DFT results

Q: What does harmonic transition-state theory on rev-vdW-DF2 give for CO₂(ads) → CO(ads) + O(ads) over CO-precovered (8.6 per nm²) Ni/Si-terminated NiSi(111) (slab area 1.16 × 10⁻¹⁴ cm² per cell) (remark: this method missed its lab check on clean surfaces' barriers; the layer rearranges into a higher form than its reference, and a lower one may exist; the surface itself rearranges)?
A: The log10 of the backward rate constant in site⁻¹ s⁻¹ at 300 °C and unit coverages is 6.0.

Q: What does harmonic transition-state theory on RPBE//rev-vdW-DF2 give for the reaction Si3H8* → SiH3SiH2* + SiH3* on Si-terminated PtSi(011) (axes b < a < c) precovered with 3.8 CH2CHCH2 per nm² (slab area 1.58 × 10⁻¹⁴ cm² per cell) (remark: the layer rearranges into a higher form than its reference, and a lower one may exist; a lower path, on which other bonds change too, may exist)?
A: The log10 of the backward rate constant in site⁻¹ s⁻¹ at 300 °C and unit coverages is -15.9 and the common logarithm of the reaction probability per surface collision from the gas phase at 300 °C, layer blocking not included is -32.2.

Q: What does harmonic transition-state theory on rev-vdW-DF2 give for the surface step RhCl(CO)(ads) → RhCl(ads) + CO(ads) on Al/Rh-terminated RhAl(110) with a preadsorbed Cl coverage of 4.0 nm⁻² (slab area 1.01 × 10⁻¹⁴ cm² per cell) (remark: this method missed its lab check on clean surfaces' barriers; the barrier may be too high, as the path starts above the reactants' lowest state)?
A: The log10 of the backward rate constant in site⁻¹ s⁻¹ at 300 °C and unit coverages is 9.1.

Task: estimate the harmonic transition-state theory on rev-vdW-DF2 result for SiH₃CH₃* → CH₃* + SiH₃* on tetragonal WSi₂(112) (Si-terminated) with 18.5 W/nm² preadsorbed (slab area 1.24 × 10⁻¹⁴ cm² per cell) (remark: this method missed its lab check on clean surfaces' barriers; an adsorbed state may be short-lived; the layer is metastable; only an estimate, as no saddle converged; further bonds break past the saddle).
Answer: log10 of the backward rate constant in site⁻¹ s⁻¹ at 300 °C and unit coverages 4.1

Task: estimate the harmonic transition-state theory on rev-vdW-DF2 result for the step HF* + O* → OH* + F* on the (100) facet of Ir (remark: this method missed its lab check on barriers; a lower minimum than the products' lies just after the saddle; no saddle was found on the path).
Answer: log10 of the backward rate constant in site⁻¹ s⁻¹ at 300 °C and unit coverages 11.0

Task: estimate the harmonic transition-state theory on r2SCAN+rVV10//rev-vdW-DF2 result for the reaction Rh(EtCp)(cod)* → Rh(cyclo[C(CHCH3)CHCHCHCH])(cod)* + H* on Rh(100) (cod: 1,5-cyclooctadiene) (remark: the same calculation in rev-vdW-DF2 missed its lab check on barriers; an adsorbate's ring lies on the surface, and has nearly left its metal).
Answer: log10 of the backward rate constant in site⁻¹ s⁻¹ at 300 °C and unit coverages -9.4

Q: What does harmonic transition-state theory on r2SCAN+rVV10//rev-vdW-DF2 give for the reaction TaBr* → Ta* + Br* on Si-terminated TaSi2(10-12) precovered with 3.9 Cl per nm² (1.53 nm² cell) (remark: the same calculation in rev-vdW-DF2 missed its lab check on clean surfaces' barriers; an adsorbed state may be short-lived; only an estimate, as no saddle converged)?
A: The log10 of the backward rate constant in site⁻¹ s⁻¹ at 300 °C and unit coverages is 6.5.

Q: What does harmonic transition-state theory on r2SCAN+rVV10//rev-vdW-DF2 give for Cl loss from SiCl₂* to give SiCl* and Cl* on the Si-terminated (111) facet of CoSi₂ already carrying 10.8 O adatoms per nm² (slab area 1.12 × 10⁻¹⁴ cm² per cell) (remark: the same calculation in rev-vdW-DF2 missed its lab check on clean surfaces' barriers; the surface itself rearranges; the layer rearranges into a lower form than its reference; an adsorbed state may be short-lived; the layer has a lower arrangement that the search missed; may include a further rebuilding of the surface; only an estimate, as no saddle converged; may be too fast, as any rise to the separated fragments isn't counted)?
A: The log10 of the backward rate constant in site⁻¹ s⁻¹ at 300 °C and unit coverages is 5.0.

Q: What does harmonic transition-state theory on rev-vdW-DF2 give for the surface reaction Hf(NH₃)Br_ads → Hf(NH₃)_ads + Br_ads on HfN(100), Hf/N termination (remark: this method missed its lab check on barriers; a lower minimum than the products' lies just after the saddle)?
A: The log10 of the backward rate constant in site⁻¹ s⁻¹ at 300 °C and unit coverages is 12.6.

Task: estimate the harmonic transition-state theory on RPBE//rev-vdW-DF2 result for the reaction Al(C2H5)2(Cp)* → Al(C₂H₅)₂* + (Cp)* on Al/Ru-terminated RuAl(110).
Answer: log10 of the backward rate constant in site⁻¹ s⁻¹ at 300 °C and unit coverages 6.3 and log10 of the fraction of gas-phase collisions with the surface that lead to reaction at 300 °C -0.3

Q: What does harmonic transition-state theory on rev-vdW-DF2 give for the AlI₃* + NiCl₂* → AlClI₃* + NiCl* step on the (100) surface of NiAl with Al termination (remark: this method missed its lab check on barriers; an adsorbate has partly split; close to its periodic image, so may depend on the cell's size; further bonds break past the saddle)?
A: The log10 of the backward rate constant in site⁻¹ s⁻¹ at 300 °C and unit coverages is 5.9.

Task: estimate the harmonic transition-state theory on RPBE//rev-vdW-DF2 result for the elementary step SiH₂Cl₂* → SiH₂Cl* + Cl* on the Co/Si-terminated CoSi(100) surface precovered by 1.3 iPr-amd nm⁻² (1.56 nm² cell, iPr-amd: N,N'-diisopropylacetamidinate) (remark: the barrier may be too high, as the path starts above the reactants' lowest state).
Answer: log10 of the backward rate constant in site⁻¹ s⁻¹ at 300 °C and unit coverages 3.0 and common logarithm of the reaction probability per surface collision from the gas phase at 300 °C, layer blocking not included -8.5

Task: estimate the harmonic transition-state theory on r2SCAN+rVV10//rev-vdW-DF2 result for the surface step Al(CH₃)₃(ads) → Al(CH₃)₂(ads) + CH₃(ads) on Al/Ir-terminated IrAl(110) with a preadsorbed Cl coverage of 7.8 nm⁻² (slab area 1.02 × 10⁻¹⁴ cm² per cell) (remark: the same calculation in rev-vdW-DF2 missed its lab check on clean surfaces' barriers; the layer rearranges into a higher form than its reference, and a lower one may exist; only an estimate, as no saddle converged).
Answer: log10 of the backward rate constant in site⁻¹ s⁻¹ at 300 °C and unit coverages 8.6

Q: What does harmonic transition-state theory on r2SCAN+rVV10//rev-vdW-DF2 give for the reaction Si3H8* → SiH3SiH2SiH2* + H* on Si-terminated C54-TiSi2(111) precovered with 3.7 N(CH3)2 per nm² (1.36 nm² cell) (remark: the same calculation in rev-vdW-DF2 missed its lab check on clean surfaces' barriers; the layer rearranges into a higher form than its reference, and a lower one may exist; an adsorbed state may be short-lived; the surface itself rearranges)?
A: The log10 of the backward rate constant in site⁻¹ s⁻¹ at 300 °C and unit coverages is 2.6.

Task: estimate the harmonic transition-state theory on RPBE//rev-vdW-DF2 result for the reaction SiH3CH3* → CH3* + SiH3* on Si-terminated tetragonal MoSi2(112) precovered with 3.6 (Cp) per nm² (slab area 1.65 × 10⁻¹⁴ cm² per cell) (remark: the layer rearranges into a higher form than its reference, and a lower one may exist; the barrier may be too high, as the path starts above the reactants' lowest state; the search may have missed a lower arrangement of the layer).
Answer: log10 of the backward rate constant in site⁻¹ s⁻¹ at 300 °C and unit coverages -7.8

Task: estimate the harmonic transition-state theory on rev-vdW-DF2 result for the reaction Mo(CH2CHCH2)Cp(CO)2* → MoCp(CO)2* + CH2CHCH2* on Mo(321) (remark: this method missed its lab check on barriers; DFT didn't follow the whole path).
Answer: log10 of the backward rate constant in site⁻¹ s⁻¹ at 300 °C and unit coverages -2.1

Task: estimate the harmonic transition-state theory on optB88-vdW//rev-vdW-DF2 result for CH₃NCH* dissociating to CH₃N* + CH* on Al/Cu-terminated θ-CuAl₂ (101) (remark: the same calculation in rev-vdW-DF2 missed its lab check on barriers; a lower path, on which other bonds change too, may exist; a lower minimum than the products' lies just after the saddle).
Answer: log10 of the backward rate constant in site⁻¹ s⁻¹ at 300 °C and unit coverages -3.4

Task: estimate the harmonic transition-state theory on RPBE//rev-vdW-DF2 result for the reaction Ni(tmeda)(C2H5)Cl* → Ni(tmeda)(C2H4)Cl* + H* on Al-terminated Ni2Al3(10-11) (tmeda: tetramethylethylenediamine) (remark: further bonds break past the saddle).
Answer: log10 of the backward rate constant in site⁻¹ s⁻¹ at 300 °C and unit coverages 1.5

Q: What does harmonic transition-state theory on r2SCAN+rVV10//rev-vdW-DF2 give for the dissociation of adsorbed cyclo[C(CH₃)(SiI₃)CHCHCHCH] into adsorbed methylcyclopentadienyl (MeCp) and adsorbed SiI₃ on the Sc/Si-terminated (010) surface of ScSi, with lattice axes c < a < b (remark: the same calculation in rev-vdW-DF2 missed its lab check on barriers; it probably has a faster way to split; only an estimate, as no saddle converged; a reactant or product has no intact minimum)?
A: The log10 of the backward rate constant in site⁻¹ s⁻¹ at 300 °C and unit coverages is -18.2.

Task: estimate the harmonic transition-state theory on r2SCAN+rVV10//rev-vdW-DF2 result for H₂* dissociation to 2 H* on CH₂CHCH₂/Ru(0001) at a coverage of 2.9 CH₂CHCH₂/nm² (slab area 1.02 × 10⁻¹⁴ cm² per cell) (remark: the same calculation in rev-vdW-DF2 missed its lab check on clean surfaces' barriers).
Answer: log10 of the backward rate constant in site⁻¹ s⁻¹ at 300 °C and unit coverages 5.9 and common logarithm of the reaction probability per surface collision from the gas phase at 300 °C, layer blocking not included 0.0

Task: estimate the harmonic transition-state theory on RPBE//rev-vdW-DF2 result for scission of surface-bound Co(CH₂CHCH₂)(CO)₂ into surface-bound Co(CO)₂ and CH₂CHCH₂ on the Al/Co termination of CoAl(110) (remark: a ligand is bound by another atom than usual; no saddle was found on the path).
Answer: log10 of the backward rate constant in site⁻¹ s⁻¹ at 300 °C and unit coverages 3.8

Task: estimate the harmonic transition-state theory on r2SCAN+rVV10//rev-vdW-DF2 result for the Al(CH₃)₂Cl₂* + TiCl₃* → Ti(CH₃)Cl₃* + Al(CH₃)Cl₂* step on the (110) surface of Al₃Ti with Al termination (remark: the same calculation in rev-vdW-DF2 missed its lab check on barriers; the barrier may be too low, as DFT didn't follow the whole path; only an estimate, as no saddle converged).
Answer: log10 of the backward rate constant in site⁻¹ s⁻¹ at 300 °C and unit coverages 0.1

Q: What does harmonic transition-state theory on r2SCAN+rVV10//rev-vdW-DF2 give for the reaction Pt(MeCp)(CH3)3* → Pt(cyclo[C(CH2)CHCHCHCH])(CH3)3* + H* on Pt(111) (remark: the same calculation in rev-vdW-DF2 missed its lab check on barriers; an adsorbate's ring lies on the surface, and has nearly left its metal)?
A: The log10 of the backward rate constant in site⁻¹ s⁻¹ at 300 °C and unit coverages is -6.4.

Q: What does harmonic transition-state theory on rev-vdW-DF2 give for AlH(CH₃)₂* → AlH(CH₃)* + CH₃* on Al-terminated Al₃Ta(110) with 8.6 CH₃O nm⁻² preadsorbed (slab area 1.4 × 10⁻¹⁴ cm² per cell) (remark: this method missed its lab check on clean surfaces' barriers; the surface itself rearranges; the layer rearranges into a lower form than its reference; an adsorbed state may be short-lived; the layer rearranges into a higher form than its reference, and a lower one may exist; the layer has a lower arrangement that the search missed; only an estimate, as no saddle converged)?
A: The log10 of the backward rate constant in site⁻¹ s⁻¹ at 300 °C and unit coverages is 2.8.